Computed values

Within rev-vdW-DF2, an ordered monolayer of the sulfonic acid C4H10O3S (R-SO3H → RSO3* + H*, R = butyl, H* on a surface anion) on bare AlN(10-10) (3.24 molecules per nm², 1 per cell) (remark: this kind of calculation missed its lab check) is found to have a monolayer thickness (from the uncoated surface's top atom to the molecules', not counting H) of 5.5 Å.
Within rev-vdW-DF2, an ordered monolayer of the alcohol C10H5F17O (R-OH → RO* + H*, R = 1H,1H,2H,2H-perfluorodecyl, H* on a surface anion) on pristine anatase TiO₂(101) (grafting density 2.07 molecules/nm², 2 per simulation cell) (remark: this kind of calculation missed its lab check) is found to have a monolayer thickness (from the uncoated surface's top atom to the molecules', not counting H) of 8.7 Å.
An ordered monolayer of the thiol C4H10S (R-SH → RS* + H*, R = butyl, H* on a surface anion) on bare rutile GeO2(110) (3.74 molecules per nm², 2 per cell) was studied in rev-vdW-DF2 (remark: this kind of calculation missed its lab check; sensitive to the slab's thickness), where its monolayer thickness (from the uncoated surface's top atom to the molecules', not counting H) equals 5.3 Å.
Within rev-vdW-DF2, an ordered monolayer of the phosphonic acid C6H7O3P (R-PO(OH)2 → RPO3* + H2, R = phenyl) on (111) face of bare rhodium (grafting density 4.6 molecules/nm², 2 per simulation cell) (remark: this kind of calculation missed its lab check) is found to have a monolayer thickness (from the uncoated surface's top atom to the molecules', not counting H) of 7.1 Å.
Within rev-vdW-DF2, an ordered monolayer of the amine C10H6F17N (R-NH2 → RNH2*, R = 1H,1H,2H,2H-perfluorodecyl) on bare Pd(111) (2.54 molecules per nm², 1 per cell) (remark: this kind of calculation missed its lab check; r2SCAN+rVV10's magnetism here may be an artefact) is found to have a monolayer thickness (from the uncoated surface's top atom to the molecules', not counting H) of 11.2 Å.
An ordered monolayer of the thiol C11H24OS (R-SH → RS* + ½ H2, R = 11-hydroxyundecyl) on (111) face of bare silver (grafting density 5.56 molecules/nm², 2 per simulation cell) was studied in rev-vdW-DF2 (remark: this kind of calculation missed its lab check; without the metal adatoms that real thiolates bind), where its monolayer thickness (from the uncoated surface's top atom to the molecules', not counting H) equals 16.9 Å.
Within rev-vdW-DF2, an ordered monolayer of the amine C8H19N (R-NH2 → RNH2*, R = octyl) on bare GaN(10-10) (3.04 molecules per nm², 1 per cell) (remark: this kind of calculation missed its lab check; protons moved, so the layer isn't quite the equation's product) is found to have a monolayer thickness (from the uncoated surface's top atom to the molecules', not counting H) of 7.0 Å.
An ordered monolayer of the thiol C10H5F17S (R-SH → RS* + ½ H2, R = 1H,1H,2H,2H-perfluorodecyl) on (0001) face of bare titanium (grafting density 2.25 molecules/nm², 1 per simulation cell) was studied in rev-vdW-DF2 (remark: this kind of calculation missed its lab check; r2SCAN+rVV10's magnetism here may be an artefact; without spin, though the layer may be magnetic), where its monolayer thickness (from the uncoated surface's top atom to the molecules', not counting H) equals 10.7 Å.
An ordered monolayer of the alcohol C8H18O (R-OH → RO* + H*, R = octyl, H* on a surface anion) on clean wurtzite ZnO(101̄0) (grafting density 4.47 molecules/nm², 3 per simulation cell) was studied in rev-vdW-DF2 (remark: this kind of calculation missed its lab check; protons moved, so the layer isn't quite the equation's product), where its monolayer thickness (from the uncoated surface's top atom to the molecules', not counting H) equals 9.1 Å.
An ordered monolayer of the carboxylic acid C7HF5O2 (R-COOH → RCOO* + H*, R = pentafluorophenyl, H* on a surface anion) on bare α-Al₂O₃(0001) slab (grafting density 3.41 molecules/nm², 2 per simulation cell) was studied in rev-vdW-DF2 (remark: this kind of calculation missed its lab check), where its monolayer thickness (from the uncoated surface's top atom to the molecules', not counting H) equals 7.3 Å.
An ordered monolayer of the phosphonic acid C6H6F9O3P (R-PO(OH)2 → RPO3H* + ½ H2, R = 1H,1H,2H,2H-perfluorohexyl) on bare Ru(0001) (2.27 molecules per nm², 1 per cell) was studied in rev-vdW-DF2 (remark: this kind of calculation missed its lab check), where its monolayer thickness (from the uncoated surface's top atom to the molecules', not counting H) equals 8.8 Å.
Within rev-vdW-DF2, an ordered monolayer of the phosphonic acid C11H25O3P (R-PO(OH)2 → RPO3H* + ½ H2, R = undecyl) on (111) face of bare platinum (grafting density 3.75 molecules/nm², 1 per simulation cell) (remark: this kind of calculation missed its lab check) is found to have a monolayer thickness (from the uncoated surface's top atom to the molecules', not counting H) of 12.6 Å.
An ordered monolayer of the thiol C18H38S (R-SH → RS* + ½ H2, R = octadecyl) on bare CoSi2(111), ending in a Si-Co-Si trilayer (grafting density 5.47 molecules/nm², 2 per simulation cell) was studied in rev-vdW-DF2 (remark: this kind of calculation missed its lab check), where its monolayer thickness (from the uncoated surface's top atom to the molecules', not counting H) equals 20.6 Å.
Within rev-vdW-DF2, an ordered monolayer of the thiol C6H6S (R-SH → RS* + H*, R = phenyl, H* on a surface anion) on adsorbate-free RuO₂(110) (grafting density 2.55 molecules/nm², 1 per simulation cell) (remark: this kind of calculation missed its lab check; r2SCAN+rVV10's magnetism here may be an artefact; without spin, though the layer may be magnetic) is found to have a monolayer thickness (from the uncoated surface's top atom to the molecules', not counting H) of 3.5 Å.
An ordered monolayer of the carboxylic acid C19H38O2 (R-COOH → RCOO* + ½ H2, R = octadecyl) on bare Re(0001) (5.08 molecules per nm², 1 per cell) was studied in rev-vdW-DF2 (remark: this kind of calculation missed its lab check), where its monolayer thickness (from the uncoated surface's top atom to the molecules', not counting H) equals 22.5 Å.
An ordered monolayer of the silanetriol C11H27NO3Si (O-H* + R-Si(OH)3 → O-Si(OH)2R* + H2O, R = 11-aminoundecyl) on OH-terminated 4H-SiC(0001), one OH per outermost Si atom (grafting density 4.07 molecules/nm², 1 per simulation cell) was studied in rev-vdW-DF2 (remark: this kind of calculation missed its lab check; on the hexagonally stacked one of this polytype's two terraces; the silanes aren't cross-linked), where its monolayer thickness (from the uncoated surface's top atom to the molecules', not counting H) equals 13.2 Å.
An ordered monolayer of the alkene C9H10 (Si-H* + R-CH=CH2 → Si-CH2CH2R*, R = benzyl) on Si(111) with every atop Si site capped by one H atom (grafting density 3.13 molecules/nm², 2 per simulation cell) was studied in rev-vdW-DF2 (remark: this kind of calculation missed its lab check), where its monolayer thickness (from the uncoated surface's top atom to the molecules', not counting H) equals 6.5 Å.
Within rev-vdW-DF2, an ordered monolayer of the carboxylic acid C3H6O2 (R-COOH → RCOO* + ½ H2, R = ethyl) on (111) face of bare iridium (grafting density 4.49 molecules/nm², 2 per simulation cell) (remark: this kind of calculation missed its lab check) is found to have a monolayer thickness (from the uncoated surface's top atom to the molecules', not counting H) of 4.5 Å.
An ordered monolayer of the phosphonic acid C6H6F9O3P (R-PO(OH)2 → RPO3H* + ½ H2, R = 1H,1H,2H,2H-perfluorohexyl) on (0001) face of bare cobalt (grafting density 3.17 molecules/nm², 1 per simulation cell) was studied in rev-vdW-DF2 (remark: this kind of calculation missed its lab check), where its monolayer thickness (from the uncoated surface's top atom to the molecules', not counting H) equals 9.7 Å.